NbSSe (R3m), freestanding sheet, thickness of 3 layers; DFT (LDA); density of states within about 0.2 eV of the Fermi level: 0.888 states/eV per atom
TiPdSi2 (Pmn21), (100) surface, 7.8 Å film; DFT-PBE; density of states within about 0.2 eV of the Fermi level: 0.464 states/eV per atom
MnP-type NiSi (Pnma), (001) surface, 14.1 Å film; DFT-PBE; density of states within about 0.2 eV of the Fermi level: 0.421 states/eV per atom
AuSb2 (Pa-3), (001) surface, 13.6 Å film; DFT-PBEsol; density of states within about 0.2 eV of the Fermi level: 0.397 states/eV per atom
In, thin film exposing the (001) face, approximately 7 Å thick; DFT-PBE; density of states within about 0.2 eV of the Fermi level: 0.552 states/eV per atom
WGeSi, thin film exposing the (110) face, around 9 angstroms thick, outermost germanium swapped out for vanadium; DFT-PBEsol; density of states within about 0.2 eV of the Fermi level: 0.816 states/eV per atom
NiAuSn2 intermetallic (P-3m1), (11-20) slab, 10.4 Å slab; RPBE; density of states within about 0.2 eV of the Fermi level: 0.604 states/eV per atom
L12 TiPd3; WC (remark: doubtful); density of states within about 0.2 eV of the Fermi level: 0.324 states/eV per atom
WMoN2 (tungsten molybdenum nitride) (P3m1), (11-20) slab, 7.0 Å slab; DFT-r2SCAN; density of states within about 0.2 eV of the Fermi level: 0.517 states/eV per atom
Na2Au intermetallic (I4/mcm); DFT-PBEsol; density of states within about 0.2 eV of the Fermi level: 0.289 states/eV per atom
(11-20) WSiC2 surface (P3m1), 9.3 Å slab; DFT (LDA); density of states within about 0.2 eV of the Fermi level: 0.347 states/eV per atom
MoP (P-6m2), (11-20) surface, 4.8 Å film; DFT-r2SCAN; density of states within about 0.2 eV of the Fermi level: 0.348 states/eV per atom
(11-20) Cu2TeSe surface (P-6m2), 6.1 Å slab; DFT-PBE; density of states within about 0.2 eV of the Fermi level: 0.592 states/eV per atom
CsCl-type LiAg (Pm-3m); PBE+D3; density of states within about 0.2 eV of the Fermi level: 0.286 states/eV per atom
PtAu intermetallic (R-3m), (10-10) slab, 4.1 Å slab; DFT-PBE; density of states within about 0.2 eV of the Fermi level: 0.987 states/eV per atom
TiVC2 (titanium vanadium carbide) (R-3m), (10-10) slab, 5.2 Å slab; DFT (LDA); density of states within about 0.2 eV of the Fermi level: 0.578 states/eV per atom
(001) C49 ZrSi2 surface, 7.3 Å slab; DFT-PBEsol (remark: doubtful); density of states within about 0.2 eV of the Fermi level: 0.387 states/eV per atom
CoCu2Ti intermetallic (P4mm), (110) slab, 4.3 Å slab; DFT-PBEsol; density of states within about 0.2 eV of the Fermi level: 0.629 states/eV per atom
(110) B2 NiAl surface (Pm-3m), 4.0 Å slab; WC; density of states within about 0.2 eV of the Fermi level: 0.713 states/eV per atom
ReCoP (rhenium cobalt phosphide) (Pnma), (010) slab, 5.6 Å slab; PW91; density of states within about 0.2 eV of the Fermi level: 1.075 states/eV per atom
AgCuNiSn (F-43m), (110) surface, 8.7 Å film; DFT-PBE (remark: doubtful); density of states within about 0.2 eV of the Fermi level: 0.477 states/eV per atom
Ti2CN (P4/mmm), (110) surface, 8.5 Å film; DFT-PBE; density of states within about 0.2 eV of the Fermi level: 0.247 states/eV per atom
MoReS2Se2 (Cm); PBE+D3(BJ); density of states within about 0.2 eV of the Fermi level: 0.428 states/eV per atom
(10-10) SiC surface (P6_3/mmc), 9.9 Å slab; DFT-PBEsol; density of states within about 0.2 eV of the Fermi level: 0.411 states/eV per atom